DFT results

BaSr3Zr4O12 in Pm, Sn substituting for Zr (site 1 of 2), 1 in 8
functional: B3LYP
calculated largest energy gap near the Fermi level: 5.603 eV
calculated E_gap (HOMO-LUMO): 5.603 eV

Fe3Co2 (110) surface in P4/mmm, 7.9 Å film
functional: GAM
magnetic moment: 2.4 μ_B/atom